First-principles data

r2SCAN+U predicts that tetragonal V5CuLi4O15Cl [P4] has an electrons per atom (filled shells, Cu 3d) of 9.2, a band centre from the valence band top (filled shells, Cu 3d) of -3.68 eV, an electrons per atom (filled shells, V 3d) of 2.9, a band centre from the valence band top (filled shells, V 3d) of -3.83 eV, an electrons per atom (filled shells, O 2p) of 4.8 and a band centre from the valence band top (filled shells, O 2p) of -2.86 eV.

r²SCAN predicts that Y2Co3Sn5 [Cmc21] has an electrons per atom (filled shells, Y 4d) of 2.3, a band centre from the Fermi level (filled shells, Y 4d) of -2.49 eV, an electrons per atom (filled shells, Co 3d) of 8.0, a band centre from the Fermi level (filled shells, Co 3d) of -1.40 eV, an electrons per atom (filled shells, Sn 5s) of 1.4 and a band centre from the Fermi level (filled shells, Sn 5s) of -7.62 eV.

r2SCAN+U predicts that monoclinic MnSrGe2O6 [C2/c] has an electrons per atom (filled shells, Mn 3d) of 5.2, a band centre from the valence band top (filled shells, Mn 3d) of -2.21 eV, an electrons per atom (filled shells, Ge 4s) of 0.5, a band centre from the valence band top (filled shells, Ge 4s) of -8.79 eV, an electrons per atom (filled shells, Ge 4p) of 1.0 and a band centre from the valence band top (filled shells, Ge 4p) of -5.69 eV.

r²SCAN predicts that LaPtGa2Si [I4mm] has an electrons per atom (filled shells, Ga 4s) of 1.1, a band centre from the Fermi level (filled shells, Ga 4s) of -6.56 eV, an electrons per atom (filled shells, Ga 4p) of 2.0, a band centre from the Fermi level (filled shells, Ga 4p) of -3.56 eV, an electrons per atom (filled shells, Si 3p) of 2.7 and a band centre from the Fermi level (filled shells, Si 3p) of -3.32 eV.

r2SCAN+U gives V6F13 [P-1] an electrons per atom (filled shells, V 3d) of 3.3, a band centre from the valence band top (filled shells, V 3d) of -1.51 eV, an electrons per atom (filled shells, F 2p) of 5.7 and a band centre from the valence band top (filled shells, F 2p) of -6.67 eV.

r²SCAN predicts that monoclinic Ba2O3H2 [C2/m] has an electrons per atom (filled shells, Ba 5p) of 5.9, a band centre from the valence band top (filled shells, Ba 5p) of -10.97 eV, an electrons per atom (filled shells, O 2p) of 5.3, a band centre from the valence band top (filled shells, O 2p) of -1.80 eV, an electrons per atom (filled shells, H 1s) of 0.3 and a band centre from the valence band top (filled shells, H 1s) of -5.22 eV.

r²SCAN predicts that rhombohedral BP [R-3m] has an electrons per atom (filled shells, B 2p) of 2.7, a band centre from the valence band top (filled shells, B 2p) of -5.20 eV, an electrons per atom (filled shells, P 3p) of 3.2 and a band centre from the valence band top (filled shells, P 3p) of -5.47 eV.

r²SCAN predicts that orthorhombic Ti3La2BaO10 [Cmcm] has an electrons per atom (filled shells, Ti 3d) of 2.0, a band centre from the valence band top (filled shells, Ti 3d) of -2.82 eV, an electrons per atom (filled shells, O 2p) of 4.9 and a band centre from the valence band top (filled shells, O 2p) of -1.92 eV.

r²SCAN predicts that orthorhombic CoVHf [Amm2] has an electrons per atom (filled shells, Hf 5d) of 3.2, a band centre from the Fermi level (filled shells, Hf 5d) of -2.08 eV, an electrons per atom (filled shells, V 3d) of 4.0, a band centre from the Fermi level (filled shells, V 3d) of -1.59 eV, an electrons per atom (filled shells, Co 3d) of 7.8 and a band centre from the Fermi level (filled shells, Co 3d) of -2.12 eV.

r2SCAN+rVV10 predicts that triclinic CuI3 [P-1] has an electrons per atom (filled shells, Cu 3d) of 9.6, a band centre from the Fermi level (filled shells, Cu 3d) of -2.41 eV, an electrons per atom (filled shells, I 5p) of 5.2 and a band centre from the Fermi level (filled shells, I 5p) of -2.50 eV.

r2SCAN+U predicts that double perovskite WMnBa2O6 has an electrons per atom (filled shells, Ba 5p) of 5.9, a band centre from the valence band top (filled shells, Ba 5p) of -11.52 eV, an electrons per atom (filled shells, Mn 3d) of 5.2, a band centre from the valence band top (filled shells, Mn 3d) of -2.10 eV, an electrons per atom (filled shells, W 5d) of 3.0 and a band centre from the valence band top (filled shells, W 5d) of -4.99 eV.

r²SCAN predicts that hexagonal Ru3CeSi2 [P6/mmm] has an electrons per atom (filled shells, Si 3p) of 2.5 and a band centre from the Fermi level (filled shells, Si 3p) of -3.93 eV.

r²SCAN gives monoclinic RhMo3Nb6 [P21/m] an electrons per atom (filled shells, Nb 4d) of 4.2, a band centre from the Fermi level (filled shells, Nb 4d) of -2.19 eV, an electrons per atom (filled shells, Mo 4d) of 5.2, a band centre from the Fermi level (filled shells, Mo 4d) of -2.14 eV, an electrons per atom (filled shells, Rh 4d) of 8.2 and a band centre from the Fermi level (filled shells, Rh 4d) of -3.37 eV.

r²SCAN gives hexagonal Rh9La2B6 [P6/mmm] an electrons per atom (filled shells, La 5d) of 1.8, a band centre from the Fermi level (filled shells, La 5d) of -3.27 eV, an electrons per atom (filled shells, La 4f) of 0.2, a band centre from the Fermi level (filled shells, La 4f) of -2.40 eV, an electrons per atom (filled shells, Rh 4d) of 8.2 and a band centre from the Fermi level (filled shells, Rh 4d) of -3.33 eV.

r²SCAN gives orthorhombic Ir3Mg3Gd2La [Amm2] an electrons per atom (filled shells, Gd 4f) of 7.1, a band centre from the Fermi level (filled shells, Gd 4f) of -5.18 eV, an electrons per atom (filled shells, Ir 5d) of 8.4 and a band centre from the Fermi level (filled shells, Ir 5d) of -2.36 eV.

r²SCAN gives orthorhombic AuBiO3 [Pbcm] an electrons per atom (filled shells, Bi 6s) of 1.8, a band centre from the valence band top (filled shells, Bi 6s) of -9.18 eV, an electrons per atom (filled shells, Bi 6p) of 1.3, a band centre from the valence band top (filled shells, Bi 6p) of -4.50 eV, an electrons per atom (filled shells, Au 5d) of 8.8 and a band centre from the valence band top (filled shells, Au 5d) of -4.86 eV.

r²SCAN gives orthorhombic HfRh2Ge [Cmcm] an electrons per atom (filled shells, Ge 4p) of 2.8 and a band centre from the Fermi level (filled shells, Ge 4p) of -4.20 eV.

r2SCAN+rVV10 predicts that monoclinic AcCa2TlTe4 [P2/m] has an electrons per atom (filled shells, Te 5s) of 1.7, a band centre from the valence band top (filled shells, Te 5s) of -10.58 eV, an electrons per atom (filled shells, Te 5p) of 4.9 and a band centre from the valence band top (filled shells, Te 5p) of -2.12 eV.

r²SCAN predicts that Zr8Fe2Zn [C2/m] has an electrons per atom (filled shells, Zr 4d) of 3.2, a band centre from the Fermi level (filled shells, Zr 4d) of -1.61 eV, an electrons per atom (filled shells, Fe 3d) of 6.9, a band centre from the Fermi level (filled shells, Fe 3d) of -1.88 eV, an electrons per atom (filled shells, Zn 3d) of 9.9 and a band centre from the Fermi level (filled shells, Zn 3d) of -6.93 eV.

r2SCAN+rVV10 gives tetragonal Ga2AgAsSe2 [I-4m2] an electrons per atom (filled shells, Ag 4d) of 9.8, a band centre from the valence band top (filled shells, Ag 4d) of -3.56 eV, an electrons per atom (filled shells, Ga 4s) of 1.0, a band centre from the valence band top (filled shells, Ga 4s) of -7.49 eV, an electrons per atom (filled shells, Ga 4p) of 1.8 and an electrons per atom (filled shells, As 4s) of 1.4.

r2SCAN+rVV10 gives La3PI3 [I4132] an electrons per atom (filled shells, La 5d) of 2.2, a band centre from the Fermi level (filled shells, La 5d) of -2.87 eV, an electrons per atom (filled shells, La 4f) of 0.2, a band centre from the Fermi level (filled shells, La 4f) of -2.52 eV, an electrons per atom (filled shells, P 3p) of 3.6 and a band centre from the Fermi level (filled shells, P 3p) of -3.01 eV.

r²SCAN gives monoclinic Zn2Nb3Ti2 [C2/m] an electrons per atom (filled shells, Ti 3d) of 3.0, a band centre from the Fermi level (filled shells, Ti 3d) of -1.34 eV, an electrons per atom (filled shells, Nb 4d) of 4.4, a band centre from the Fermi level (filled shells, Nb 4d) of -1.72 eV, an electrons per atom (filled shells, Zn 3d) of 9.9 and a band centre from the Fermi level (filled shells, Zn 3d) of -7.34 eV.

r²SCAN gives hexagonal SnRh [P6/mmm] an electrons per atom (filled shells, Rh 4d) of 8.4, a band centre from the Fermi level (filled shells, Rh 4d) of -2.66 eV, an electrons per atom (filled shells, Sn 5s) of 1.4, a band centre from the Fermi level (filled shells, Sn 5s) of -7.90 eV, an electrons per atom (filled shells, Sn 5p) of 2.4 and a band centre from the Fermi level (filled shells, Sn 5p) of -3.66 eV.

r²SCAN predicts that tetragonal CuGe2SiP4 [I-42m] has an electrons per atom (filled shells, Cu 3d) of 9.7, a band centre from the Fermi level (filled shells, Cu 3d) of -4.09 eV, an electrons per atom (filled shells, Ge 4s) of 1.4, a band centre from the Fermi level (filled shells, Ge 4s) of -10.46 eV, an electrons per atom (filled shells, Ge 4p) of 2.4 and an electrons per atom (filled shells, Si 3p) of 2.5.

r2SCAN+rVV10 gives hexagonal BaAsN [P-6m2] an electrons per atom (filled shells, Ba 5p) of 6.0, a band centre from the valence band top (filled shells, Ba 5p) of -13.72 eV, an electrons per atom (filled shells, As 4s) of 1.8, a band centre from the valence band top (filled shells, As 4s) of -10.00 eV, an electrons per atom (filled shells, As 4p) of 4.1 and a band centre from the valence band top (filled shells, As 4p) of -1.95 eV.

r²SCAN gives YbCuAl2 [R-3m] an electrons per atom (filled shells, Yb 5d) of 2.0, a band centre from the Fermi level (filled shells, Yb 5d) of -2.86 eV, an electrons per atom (filled shells, Yb 4f) of 13.7, a band centre from the Fermi level (filled shells, Yb 4f) of -0.37 eV, an electrons per atom (filled shells, Cu 3d) of 9.7 and a band centre from the Fermi level (filled shells, Cu 3d) of -3.57 eV.

r²SCAN predicts that orthorhombic InZn2PdSr [Imm2] has an electrons per atom (filled shells, In 5p) of 2.9 and a band centre from the Fermi level (filled shells, In 5p) of -2.58 eV.

r²SCAN gives hexagonal AgSc6Te2 [P-62m] an electrons per atom (filled shells, Sc 3d) of 2.0, a band centre from the Fermi level (filled shells, Sc 3d) of -1.34 eV, an electrons per atom (filled shells, Ag 4d) of 9.7, a band centre from the Fermi level (filled shells, Ag 4d) of -5.72 eV, an electrons per atom (filled shells, Te 5s) of 1.7 and a band centre from the Fermi level (filled shells, Te 5s) of -12.76 eV.

r2SCAN+rVV10 gives orthorhombic Ce2TeSe3 [Pma2] an electrons per atom (filled shells, Ce 5d) of 1.8, an electrons per atom (filled shells, Ce 4f) of 1.2, a band centre from the Fermi level (filled shells, Ce 4f) of -0.65 eV, an electrons per atom (filled shells, Te 5s) of 1.7, a band centre from the Fermi level (filled shells, Te 5s) of -11.60 eV and an electrons per atom (filled shells, Te 5p) of 4.0.

r2SCAN+U gives monoclinic CuSc2P4O14 [P21/c] an electrons per atom (filled shells, O 2p) of 5.0 and a band centre from the valence band top (filled shells, O 2p) of -2.93 eV.

r²SCAN predicts that rhombohedral Ru3Sc3Pa [R3m] has an electrons per atom (filled shells, Ru 4d) of 7.4 and a band centre from the Fermi level (filled shells, Ru 4d) of -2.85 eV.

r²SCAN predicts that MgPdPt4As [P4/mmm] has an electrons per atom (filled shells, As 4p) of 3.4 and a band centre from the Fermi level (filled shells, As 4p) of -5.51 eV.